crystal & system & theory & remark & removal energy (at the easiest site found, with any ligands taken from the surface) [eV] \\
\hline
initially clean a-InGaZnO$_{4}$ after O → 2 Cl exchange at 3.4 O sites per nm² & removal of one surface atom as ZnCl2(g), A = 1.16 nm² per surface cell & r2SCAN+rVV10 & not checked against measurements; a rebuilt layer, which a real surface needn't reach; an upper bound; one patch of a glass that a learned potential made & 2.62 \\